Calculations on intermetallic Rh$_{2}$PdZn$_{3}$ (Cmmm, No. 65) with r²SCAN yield an elastic constant (C44) of 104 GPa, an elastic constant (C55) of 105 GPa and an elastic constant (C66) of 51.5 GPa.
Calculations on Ca2AgZn5 (Cmcm) with r²SCAN yield a states at the Fermi level of 0.43 per eV per atom.
With r²SCAN, we obtain for ScRh3B2 (P6/mmm) (remark: metallic, and in good metals electrons carry most of the heat) a bulk over shear modulus of 2.09, a longitudinal sound speed of 6.79 km/s, a transverse sound speed of 3.67 km/s, a mean sound speed of 4.10 km/s, a Debye temperature of 525 K and a minimum lattice thermal conductivity of 1.5 W/(m K).
With r2SCAN+rVV10 shifted to the HSE06 gap, we obtain for potassium silver tantalum selenide (KAg$_{2}$TaSe$_{4}$) (Ama2, No. 40) a refractive index at 589 nm (along a) of 2.57, a refractive index at 589 nm (along b) of 2.65 and a refractive index at 589 nm (along c) of 2.62.
Calculations on calcium palladium silver germanide (Ca$_{2}$Pd$_{3}$AgGe$_{4}$) (P$\bar{4}$m2, No. 115) with r²SCAN yield a states at the Fermi level of 0.44 per eV per atom.
Calculations on chromium selenide (Cr$_{5}$Se$_{8}$) (P$\bar{3}$m1, No. 164) with r²SCAN yield an energy of formation of -0.8 eV/atom.
Calculations on intermetallic Pt$_{2}$SnBi (Pmmn, No. 59) with r²SCAN yield an interband ε2 (3 eV) of 10 and an interband ε2 (5 eV) of 7.6.
Calculations on intermetallic Hf$_{6}$AuIn (Pm$\bar{3}$, No. 200) with r²SCAN yield a reflectance (450 nm) of 58 %, a reflectance (550 nm) of 67 %, a reflectance (633 nm) of 69 % and a reflectance (650 nm) of 69 %.
With r²SCAN, we obtain for lithium tantalum osmium germanide (LiTaOsGe) (F$\bar{4}$3m, No. 216) an electron density of states mass of 0.78 m_e, an effective density of conduction states at 300 K of 1.7e+19 per cm³, a distance to the next conduction band of 1.48 eV, a hole mass of 0.51 m_e, a hole density of states mass of 2.1 m_e and an effective density of valence states at 300 K of 7.4e+19 per cm³.
Calculations on Ba$_{2}$SiTe$_{2}$Se$_{2}$ (P2$_{1}$/m, No. 11) with r2SCAN+rVV10 yield an energy above hull of 0.0 meV/atom, a cohesive energy of 4.34 eV/atom, a density of 5.11 g/cm³ and a formation energy with spin-orbit coupling of -1.524 eV/atom.
With r²SCAN, we obtain for copper gold germanide (Cu$_{2}$AuGe$_{4}$) (C2/m, No. 12) a reflectance (450 nm) of 74 %, a reflectance (550 nm) of 75 %, a reflectance (633 nm) of 74 % and a reflectance (650 nm) of 74 %.
Calculations on barium manganese ruthenium oxide (Ba$_{3}$MnRu$_{2}$O$_{9}$) (P$\bar{3}$m1, No. 164) with r2SCAN+U shifted to the HSE06 gap yield a refractive index at long wavelengths of 2.66, an electronic permittivity of 7.07, a refractive index at 589 nm of 3.28, a birefringence at long wavelengths of 0.009, a birefringence at 589 nm of 0.133 and an onset of direct absorption at 1 per μm of 2.07 eV.